monoclinic HfO2 (space group P21/c), S on O's site next to interstitial F, charge 0, spin 1/2, on the O site with 3 Hf at a mean 2.08 Å, about C1 symmetry, nucleus: O with 4 Hf at 2.16 to 2.31 Å, 2.94 Å from the atom with the most spin; r2SCAN on HSE06 geometries (remark: this charge is never the stable one; the sign means little, as η is near 1); eQV_zz/h at the ¹⁷O nucleus: 0.70 MHz
monoclinic zirconia, Y–Y defect pair (Y(Zr)–Y(Zr)), charge -1, spin 1/2, about C1 symmetry, nucleus: O with 3 Zr at 2.06 to 2.17 Å, 2.69 Å from the atom with the most spin; r2SCAN on HSE06 geometries (remark: this charge is never the stable one); eQV_zz/h at the ¹⁷O nucleus: -1.83 MHz; net spin within the atom's Voronoi cell: 0.098 electrons
alpha-Al2O3 (space group R-3c), F on O's site next to F on O's site, charge -1, spin 1/2, about C1 symmetry, nucleus: O with 4 Al at 1.80 to 2.06 Å, 2.97 Å from the atom with the most spin; r2SCAN on HSE06 geometries (remark: this charge is never the stable one; the sign means little, as η is near 1); eQV_zz/h at the ¹⁷O nucleus: 2.22 MHz
ordered Hf0.5Zr0.5O2 (space group Pc, monoclinic), Ti–H defect pair (Ti(Hf)–H(i)), polar orthorhombic phase, Hf and Zr in alternate (001) planes, charge 0, spin 1/2, about C1 symmetry, nucleus: O with 1 Ti at 2.08 Å, 2 Zr at 2.12 to 2.23 Å and 1 Hf at 2.22 Å, 2.08 Å from the atom with the most spin; r2SCAN on HSE06 geometries; eQV_zz/h at the ¹⁷O nucleus: -1.40 MHz; net spin within the atom's Voronoi cell: 0.005 electrons
cubic yttrium oxide (space group Ia-3, cubic), Ge–Hf defect pair (Ge(Y)–Hf(Y)), charge -1, spin 1/2, on the Y site with 6 O at a mean 2.28 Å and the Y site with 6 O at a mean 2.28 Å, about C1 symmetry, nucleus: O with 3 Y at 2.14 to 2.21 Å, 3.39 Å from the atom with the most spin; r2SCAN on HSE06 geometries (remark: the sign means little, as η is near 1); eQV_zz/h at the ¹⁷O nucleus: 1.40 MHz
monoclinic gallium oxide, In–vacancy defect pair (In(Ga)–V(O)), charge +1, spin 1/2, on the Ga site with 4 O at a mean 1.84 Å and the O site with 3 Ga at a mean 1.91 Å, about Cs symmetry, nucleus: O with 4 Ga at 1.92 to 2.08 Å, 3.99 Å from the atom with the most spin; r2SCAN on HSE06 geometries (remark: this charge is never the stable one; the sign means little, as η is near 1); eQV_zz/h at the ¹⁷O nucleus: -2.40 MHz
alpha-quartz silica, B–Li defect pair (B(Si)–Li(i)), charge +1, spin 1/2, about C1 symmetry, nucleus: O with 2 Si at 1.60 to 1.62 Å, 2.61 Å from the atom with the most spin; r2SCAN on HSE06 geometries; eQV_zz/h at the ¹⁷O nucleus: -4.88 MHz; net spin within the atom's Voronoi cell: 0.027 electrons
magnesium oxide (space group Fm-3m, cubic), N–vacancy defect pair (N(O)–V(Mg)), charge +1, spin 1, about Cs symmetry, nucleus: O with 5 Mg at 2.00 to 2.07 Å, 2.97 Å from the atom with the most spin; r2SCAN on HSE06 geometries; eQV_zz/h at the ¹⁷O nucleus: 0.92 MHz; net spin within the atom's Voronoi cell: 0.017 electrons
hexagonal lanthanum oxide, N–Sr defect pair (N(O)–Sr(La)), charge +3, spin 1/2, on the O site with 4 La at a mean 2.39 Å, about C1 symmetry, nucleus: O with 3 La at 2.36 to 2.40 Å and 1 Sr at 2.42 Å, 3.18 Å from the atom with the most spin; r2SCAN on HSE06 geometries; eQV_zz/h at the ¹⁷O nucleus: 0.67 MHz; net spin within the atom's Voronoi cell: 0.006 electrons
rutile TiO2 (space group P42/mnm), Al on Ti's site next to interstitial H, charge -1, spin 1/2, about C1 symmetry, nucleus: O with 3 Ti at 1.87 to 2.03 Å, 2.03 Å from the atom with the most spin, the higher in isotropic coupling's size of 2 such; r2SCAN on HSE06 geometries; eQV_zz/h at the ¹⁷O nucleus: 1.23 MHz; net spin within the atom's Voronoi cell: 0.010 electrons